First-principles data

r2SCAN+rVV10 predicts that bis(ethylcyclopentadienyl)ruthenium adsorbed on a full inhibitor layer of aniline (bound by aniline → C6H6N* + ½ H2; 2.7 per nm²) on bare W(110) (1.48 nm² cell) has a smallest adsorbate–inhibitor H–H separation of 1.99 angstrom, an elevation of the precursor's Ru above the highest non-hydrogen atom of the undisturbed layer of 1.4 angstrom and a net Bader charge of the adsorbed molecule of -0.01 e.
r2SCAN+rVV10 predicts that an inhibitor layer of acetic acid (bound by AcOH → C2H3O2* + ½ H2) on bare cubic TaN(100), distorted (1.54 nm² cell, 0.6 molecules per nm²) (remark: its electronic state is in doubt; r2SCAN+rVV10's magnetism here may be an artefact) has a work function φ of 3.08 eV.
optB88-vdW//r2SCAN+rVV10 gives the reaction [C2H5S]* + Hf(NMe2)4 → NMe2* + [C2H5S]Hf(NMe2)3 (Hf(NMe2)4 = tetrakis(dimethylamido)hafnium) at a full inhibitor layer of diethyl disulfide (bound by Et2S2 → 2 C2H5S*; 2.5 per nm²), less one molecule per cell, on clean ruthenium (0001) surface (A = 1.57 nm² per cell) (remark: not checked against measurements; an unconfirmed saddle) an E$_{TS}$ relative to the separated reactants of -0.34 eV and an activation barrier from the adsorbed state of 0.81 eV.
transition-state theory on r2SCAN+rVV10 gives the reaction [C4H9S]* + MoCl5 → Cl* + [C4H9S]MoCl4 at a full inhibitor layer of butanethiol (bound by BuSH → C4H9S* + ½ H2; 6.1 per nm²) on clean cobalt (0001) surface (lateral cell area 1.47 nm², under 10 Pa of gas) (remark: not checked against measurements; the separated products may be too high; with estimated vibrations) an activation energy from the local Arrhenius slope for gaseous product desorption at 400 °C of 1.10 eV, a log10 A (s⁻¹) for desorption of the gaseous product at 400 °C of 19.7 and a log10 k in s⁻¹ for the product desorption step at 400 °C of 11.5.
HSE06-D3(BJ)//r2SCAN+rVV10 gives the reaction O-H* + Si(nPr)(OMe)3 → O-Si(nPr)(OMe)2* + MeOH (Si(nPr)(OMe)3 = trimethoxy(propyl)silane) on wurtzite CoO(0001) with 5.7 bridging OH per nm² (a model of cobalt's native oxide) (1.40 nm² cell) (remark: not checked against measurements) a final-state energy with products adsorbed, relative to reactants at infinite separation of -1.58 eV, a reaction energy including product desorption, relative to the separated reactants of -0.93 eV and a desorption energy E$_{des}$ of the gas-phase product of 0.65 eV.
transition-state theory on optB88-vdW//r2SCAN+rVV10 gives methoxo(methyl)bis(methylcyclopentadienyl)hafnium adsorbed on a full inhibitor layer of ethanol (bound by EtOH + OH* → C2H5O* + H2O; 5.9 per nm²), less one molecule per cell, on a-HfO$_2$ slab with 6.7 surface OH per nm² (A = 1.19 nm² per cell) (remark: not checked against measurements; one patch of a glass that a learned potential made; with estimated vibrations) a molecular desorption activation energy from the local Arrhenius slope at 250 °C of 1.12 eV, a common logarithm of k$_{des}$ in s⁻¹ for the molecularly adsorbed species leaving intact at 150 °C of 5.4, a common logarithm of k$_{des}$ in s⁻¹ for the molecularly adsorbed species leaving intact at 250 °C of 8.0 and a common logarithm of k$_{des}$ in s⁻¹ for the molecularly adsorbed species leaving intact at 350 °C of 9.7.
transition-state theory on optB88-vdW//r2SCAN+rVV10 gives the reaction [C10H22Si]H* + RuO4 → [C10H22Si]ORuO2(OH)* at a full inhibitor layer of (dimethylamino)dimethyl(octyl)silane (bound by SiMe2(nOct)(NMe2) + H* → SiC10H23* + C2H7N; 2.8 per nm²), less one molecule per cell, on a-SiO$_2$ slab with 4.1 surface OH per nm² (lateral cell area 1.45 nm², under 10 Pa of gas) (remark: not checked against measurements; one patch of a glass that a learned potential made; the reference layer relaxed to a lower form; the slab has a lower form; with estimated vibrations) a log10 of net reaction events per site per second at 150 °C, disregarding competing reactions of -4.2, a log10 of net reaction events per site per second at 250 °C, disregarding competing reactions of -3.7 and a log10 of net reaction events per site per second at 350 °C, disregarding competing reactions of -4.9.
transition-state theory on rev-vdW-DF2//r2SCAN+rVV10 (no better than guessing on published processes) predicts that the initial uptake of bis(ethylbenzene)molybdenum with no inhibitor on amorphous MoO$_3$ (a proxy for native Mo oxide) versus amorphous SiO$_2$ at OH coverages of 4.1 and 4.1 nm⁻² respectively (precursor gas at 10 Pa) (remark: this method missed its lab check on sticking probabilities; first steps on ideal surfaces, not a film's selectivity; one patch of a glass that a learned potential made; the limits are for a further step that takes 1 s or no time; the slab has a lower form; this approach missed its lab check on selectivity; uptake on SiO2 is rough; uptake on oxidised Mo may be too high) has a lower-bound estimate of the decadic logarithm of the uptake-rate ratio of oxidised Mo to SiO$_2$ at 150 °C of 6.5, a lower-bound estimate of the decadic logarithm of the uptake-rate ratio of oxidised Mo to SiO$_2$ at 250 °C of 6.4, a lower-bound estimate of the decadic logarithm of the uptake-rate ratio of oxidised Mo to SiO$_2$ at 350 °C of 6.3, a log10(r$_{ox}$-Mo/r_SiO$_2$) upper bound (150 °C) of 8.9, a log10(r$_{ox}$-Mo/r_SiO$_2$) upper bound (250 °C) of 10.9 and a log10(r$_{ox}$-Mo/r_SiO$_2$) upper bound (350 °C) of 12.3.
transition-state theory on HSE06-D3(BJ)//r2SCAN+rVV10 predicts that the reaction O-H* + HfCl4 → O-HfCl3* + HCl at a full inhibitor layer of pyridine (bound by pyridine → C5H4N* + H*; 2.0 per nm²) on amorphous MoO3 with 4.1 OH per nm² (a model of molybdenum's native oxide) (1.46 nm² cell, gas at 10 Pa) (remark: not checked against measurements; a structure isn't fully relaxed; from a constrained structure, not a true saddle; its electronic state is in doubt; one patch of a glass that a learned potential made; with estimated vibrations) has a log10 k$_r$ (reverse reaction, k$_r$ in s⁻¹) at 250 °C of 12.7.
transition-state theory on r2SCAN+rVV10 gives the reaction [C4H9S]* + Ru(chd)(CO)3 → [C4H9S]Ru(chd)(CO)2* + CO (Ru(chd)(CO)3 = tricarbonyl(1,3-cyclohexadiene)ruthenium) at a full inhibitor layer of butanethiol (bound by BuSH → C4H9S* + ½ H2; 6.1 per nm²), less one molecule per cell, on clean copper (111) surface (lateral cell area 1.48 nm², under 10 Pa of gas) (remark: not checked against measurements; from a constrained structure, not a true saddle; with estimated vibrations) an Arrhenius activation energy E$_a$ with the adsorbed state as initial state, T = 250 °C of 3.11 eV, a log10 of the prefactor of the reaction from the adsorbed state in s⁻¹ at 250 °C of 12.5, a log10(k/s⁻¹) from the adsorbed state at 250 °C of -17.4 and a log10 of the reactive sticking probability at 250 °C of -30.8.
transition-state theory on rev-vdW-DF2//r2SCAN+rVV10 predicts that the reaction [C6H5N]H* + MoCl5 → [C6H5N]MoCl4* + HCl at a full inhibitor layer of aniline (bound by aniline + OH* → C6H6N* + H2O; 4.9 per nm²) on hydroxylated wurtzite ZnO(0001), with 5.6 bridging OH per nm² (1.44 nm² cell, gas at 10 Pa) (remark: not checked against measurements; from a constrained structure, not a true saddle; the adsorbed precursor is ionized, so this holds only at about one per cell; the final products' energy is unknown; the polar slab has an unscreened field; with estimated vibrations) has a log10 of net reaction events per site per second at 250 °C, disregarding competing reactions of -36.6, a log10 of net reaction events per site per second at 400 °C, disregarding competing reactions of -28.6 and a log10 of net reaction events per site per second at 550 °C, disregarding competing reactions of -23.5.
r2SCAN+rVV10 gives the reaction Ru(tmm)(CO)3 → Ru(tmm)(CO)2* + CO* (Ru(tmm)(CO)3 = tricarbonyl(trimethylenemethane)ruthenium) at a full inhibitor layer of pentanenitrile (bound by BuCN → C5H8N* + ½ H2; 2.8 per nm²) on bare TiN(100) (1.78 nm² cell) (remark: not checked against measurements) a final-state energy with products adsorbed, relative to reactants at infinite separation of -0.27 eV.
transition-state theory on rev-vdW-DF2//r2SCAN+rVV10 predicts that the reaction [C6H5N]H* + Ru(EtCp)2 → [C6H5N]Ru(EtCp)* + EtCpH (Ru(EtCp)2 = bis(ethylcyclopentadienyl)ruthenium) at a full inhibitor layer of aniline (bound by aniline → C6H6N* + ½ H2; 3.0 per nm²), less one molecule per cell, on clean rhodium (111) surface (lateral cell area 0.99 nm², under 10 Pa of gas) (remark: not checked against measurements; an unconfirmed saddle; its electronic state is in doubt; r2SCAN+rVV10's magnetism here may be an artefact; the separated products may be too high; with estimated vibrations) has a log10 of net reaction events per site per second at 150 °C, disregarding competing reactions of -17.0, a log10 of net reaction events per site per second at 250 °C, disregarding competing reactions of -14.0 and a log10 of net reaction events per site per second at 350 °C, disregarding competing reactions of -11.9.
transition-state theory on r2SCAN+rVV10 gives the reaction O-H* + Hf(MeCp)2Me(OMe) → O-Hf(MeCp)2(OMe)* + CH4 (Hf(MeCp)2Me(OMe) = methoxo(methyl)bis(methylcyclopentadienyl)hafnium) on 2×1 reconstruction of Si(100) with one OH and one H coadsorbed on each dimer and OH at the same end of every dimer in a row (lateral cell area 1.18 nm², under 10 Pa of gas) (remark: this method missed its lab check on sticking probabilities; with estimated vibrations) a log10 of the prefactor of the reaction from the adsorbed state in s⁻¹ at 250 °C of 10.7 and a log10(k/s⁻¹) from the adsorbed state at 250 °C of 5.3.
optB88-vdW//r2SCAN+rVV10 predicts that MoCl5 adsorbed on a full inhibitor layer of octylphosphonic acid (bound by OctPO3H2 → PC8H18O3* + ½ H2; 5.9 per nm²) on clean molybdenum (110) surface (A = 1.54 nm² per cell) (remark: not checked against measurements; the adsorbed precursor is ionized, so this holds only at about one per cell) has a molecular adsorption energy (negative if bound) of -1.25 eV.
rev-vdW-DF2//r2SCAN+rVV10 gives H2O adsorbed on a full inhibitor layer of pyridine (bound by pyridine → C5H4N* + ½ H2; 4.2 per nm²) on clean platinum (111) surface (A = 1.67 nm² per cell) (remark: r2SCAN+rVV10 missed its lab check on layers' densities and losses) a molecular adsorption energy (negative if bound) of -0.25 eV.
optB88-vdW//r2SCAN+rVV10 gives tricarbonyl(trimethylenemethane)ruthenium adsorbed on a full inhibitor layer of aniline (bound by aniline → aniline*; 1.3 per nm²) on clean iridium (111) surface (A = 1.59 nm² per cell) (remark: not checked against measurements) a molecular adsorption energy (negative if bound) of -0.74 eV.
transition-state theory on r2SCAN+rVV10 gives tetrakis(ethylmethylamido)hafnium adsorbed on clean NiAl(110) (A = 0.92 nm² per cell) (remark: not checked against measurements; crowded by its periodic images) a molecular desorption activation energy from the local Arrhenius slope at 250 °C of 2.08 eV, a log10 of the frequency factor for molecular desorption in s⁻¹ at 250 °C of 23.3, a common logarithm of k$_{des}$ in s⁻¹ for the molecularly adsorbed species leaving intact at 150 °C of -1.5, a common logarithm of k$_{des}$ in s⁻¹ for the molecularly adsorbed species leaving intact at 250 °C of 3.3, a common logarithm of k$_{des}$ in s⁻¹ for the molecularly adsorbed species leaving intact at 350 °C of 6.5 and a common logarithm of k$_{des}$ in s⁻¹ for the molecularly adsorbed species leaving intact at 450 °C of 8.8.
r2SCAN+rVV10 gives the reaction Ge-H* + SiHCl3 → Ge-SiHCl2* + HCl on Ge(100)-2×1:H, with a single H on every dimer atom (A = 1.28 nm² per cell) (remark: not checked against measurements) a final-state energy with products adsorbed, relative to reactants at infinite separation of 0.22 eV, a reaction energy including product desorption, relative to the separated reactants of 0.44 eV and a desorption energy E$_{des}$ of the gas-phase product of 0.22 eV.
HSE06-D3(BJ)//r2SCAN+rVV10 predicts that the reaction Hf(NEtMe)4 → Hf(NEtMe)3* + NEtMe* (opening one of the surface's Si-N bonds; Hf(NEtMe)4 = tetrakis(ethylmethylamido)hafnium) on a-Si$_3$N$_4$ (F: 4.3 nm⁻², NH: 4.3 nm⁻²) (A = 1.16 nm² per cell) (remark: not checked against measurements; its edge-sharing tetrahedra may be unusually reactive; one patch of a glass that a learned potential made; the slab has a lower form) has a final-state energy with products adsorbed, relative to reactants at infinite separation of -1.61 eV.
transition-state theory on HSE06-D3(BJ)//r2SCAN+rVV10 predicts that the reaction MoOF3* + H2 → MoHOF2* + HF on amorphous WO3 with 4.1 OH per nm² (a model of tungsten's native oxide), carrying the product of O-H* + MoOF4 → O-MoOF3* + HF (1.46 nm² cell, gas at 10 Pa) (remark: not checked against measurements; one patch of a glass that a learned potential made; the precursor's own reaction is doubtful) has an Arrhenius activation energy E$_a$ with the adsorbed state as initial state, T = 250 °C of 1.36 eV, a log10(k/s⁻¹) from the adsorbed state at 250 °C of -2.9, a log10 k$_r$ (reverse reaction, k$_r$ in s⁻¹) at 250 °C of 10.4, an activation energy from the local Arrhenius slope for gaseous product desorption at 250 °C of 0.33 eV, a log10 k in s⁻¹ for the product desorption step at 250 °C of 12.0 and a log10 of the reactive sticking probability at 250 °C of -15.9.
transition-state theory on r2SCAN+rVV10 gives the reaction Mo(NtBu)2(NMe2)* + H2 → MoH(NtBu)(NHtBu)(NMe2)* on Cu2O(100) with 5.6 bridging OH per nm² (a model of copper's native oxide), carrying the product of O-H* + Mo(NtBu)2(NMe2)2 → O-Mo(NtBu)2(NMe2)* + HNMe2 (lateral cell area 1.43 nm², under 10 Pa of gas) (remark: not checked against measurements; a higher saddle may lie on the way; the product can fall back, so it assumes a further step that takes 1 s; with estimated vibrations) a log10 of net reaction events per site per second at 150 °C, disregarding competing reactions of -14.2, a log10 of net reaction events per site per second at 250 °C, disregarding competing reactions of -13.7, a log10 of net reaction events per site per second at 350 °C, disregarding competing reactions of -13.4 and a log10 of net reaction events per site per second at 450 °C, disregarding competing reactions of -13.2.
r2SCAN+rVV10 predicts that the reaction O-H* + MoCl5 → O-MoCl4* + HCl at a full inhibitor layer of 1,2-ethanedithiol (bound by ethanedithiol + OH* → C2H5S2* + H2O; 2.7 per nm²) on a-Al$_2$O$_3$ slab with 7.2 surface OH per nm² (A = 1.11 nm² per cell) (remark: not checked against measurements; one patch of a glass that a learned potential made; the slab has a lower form) has a final-state energy with products adsorbed, relative to reactants at infinite separation of 0.27 eV.
ωB97M-V//r2SCAN+rVV10 predicts that the reaction Ru(PhEt)(Et-chd·H)* + H2 → RuH(PhEt)(Et-chd·H)* + H* (with that H on an atom that held the fragment) on hydroxylated monoclinic ZrO2(-111), with 4.5 bridging OH per nm², carrying the product of O-H* + Ru(PhEt)(Et-chd) → O-Ru(PhEt)(Et-chd·H)* (A = 1.33 nm² per cell) (remark: not checked against measurements; the reference surface relaxed to a lower form; the surface rearranged as it relaxed) has a reaction energy with the products still adsorbed and the surface annealed, referenced to the separated reactants of -0.50 eV.
transition-state theory on optB88-vdW//r2SCAN+rVV10 predicts that HfCl4 adsorbed on a full inhibitor layer of aniline (bound by aniline → C6H6N* + ½ H2; 3.4 per nm²) on bare WC(0001), ending in W (0.88 nm² cell, gas at 10 Pa) (remark: not checked against measurements; the layer has a lower form; with estimated vibrations) has a base-10 logarithm of the equilibrium fractional coverage of the intact adsorbate at 250 °C, without reactions of -4.9.
rev-vdW-DF2//r2SCAN+rVV10 predicts that the reaction [C5H14NSi]* + Ru(tmm)(CO)3 → [C5H14NSi]Ru(tmm)(CO)2* + CO (Ru(tmm)(CO)3 = tricarbonyl(trimethylenemethane)ruthenium) at a full inhibitor layer of (dimethylamino)trimethylsilane (bound by SiMe3(NMe2) → SiC5H14N* + H*; 2.7 per nm²), less one molecule per cell, on bare Si-Co-Si-terminated CoSi$_2$(111) surface (A = 1.10 nm² per cell) (remark: not checked against measurements; from a constrained structure, not a true saddle) has an E$_{TS}$ relative to the separated reactants of 2.25 eV and an activation barrier from the adsorbed state of 2.90 eV.